BaSbSe₂F (space group P2₁/c, monoclinic), atomically thin sheet, 1-layer-thick film
functional: r2SCAN+rVV10
remark: doubtful: it includes the strain energy of another functional's geometry
formation energy: -1.9 eV per atom

TaPtSe3Te (space group Cm), Nb substituting for Ta, 16.7% Nb
functional: r2SCAN+D3(BJ)
unit-cell edge length a: 14.00 angstrom
unit-cell edge length b: 3.640 angstrom
cell length c: 6.158 angstrom
⟨dNN⟩ (dopant site, 8-fold coordination): 2.767 angstrom
per-atom volume change ΔV/V0: -0.052 %

BaFeP(100) (space group P4/nmm, tetragonal), t_film = 13.3 Å
functional: r²SCAN
DOS near EF (about ±0.2 eV): 0.790 states/eV per atom

Al₆As₅Sb (space group P4̄m2, tetragonal), phosphorus dopant on an arsenic site (PAs) (site 3 of 3), on 1 of 20 sublattice sites
functional: r²SCAN
unit-cell edge length a: 4.071 angstrom
cell length c: 17.23 angstrom
⟨dNN⟩ (dopant site, 4-fold coordination): 2.411 angstrom
per-atom volume change ΔV/V0: -0.452 %

Mn₄CrSe₈ (space group R3̄m, rhombohedral), neutral selenium monovacancy (VSe) (3-fold site), periodic cell with 26 atoms
functional: HSE
total spin magnetic moment of the cell: 38 μ_B
maximum spin magnetic moment on a single atom: 4.359 μ_B

Y₅Pd₄In (space group P4/mmm, tetragonal)
functional: HSE12s
DOS near EF (about ±0.2 eV): 0.490 states/eV per atom

Na₂LiCoH₆ (space group P3̄m1, trigonal)
functional: HSE
volume per atom: 10 A^3/atom

Hf₂Ta₃VC₆(100) (space group C2/m, monoclinic), t_film = 9.4 Å
functional: r²SCAN
⟨dNN⟩: 2.136 angstrom
slab thickness d between the centres of the outermost atoms: 7.864 angstrom
shortest interatomic distance: 2.028 angstrom

LaAlTa₂O₈ (space group P2, monoclinic)
functional: r²SCAN
remark: doubtful
mh* (harmonic average over directions): 2.456 m_0

PuPt(001) (space group Cmcm, orthorhombic), t_film = 4.2 Å
functional: GGA-PBEsol
calculated E_gap: 0.0 eV

Ta3Mo5 (space group P4/mmm), neutral Mo vacancy (next to 2 Mo and 6 Ta), 32-atom cell
functional: r²SCAN
DOS near EF (about ±0.4 eV): 0.663 states/eV per atom

Y2O2BrI (space group P4mm)
functional: HSE06+D3(BJ)
calculated largest energy gap near the Fermi level: 4.572 eV
calculated E_LUMO − E_HOMO: 4.572 eV